Calculated properties

Formula, Symmetry, Case, Method, E_f [eV atom⁻¹], experiment
ordered Mg0.25Zn0.75O, #26, -, HSE06 hybrid DFT, -1.84, -
Na4 O4 Ti1, #2, -, HSE06 hybrid DFT, -2.18, -
Sr4Ir6O19, I23, -, r2SCAN meta-GGA, -1.56, -
Al2 Mg1 S4, #166, -, r2SCAN meta-GGA, -1.37, -
Ca2 O3 Zr1, #71, -, r2SCAN meta-GGA, -2.90, -
rock-salt ZrN, -, non-spin-polarized, r2SCAN meta-GGA, -1.94, ZrN (Fm-3m): formation enthalpy -365.3 kJ/mol (298.15 K)
Be1 Hf1 Te1, #63, -, r2SCAN+rVV10, -0.66, -
La2MgCo2, Cmmm, -, DFT (PBEsol), -0.05, -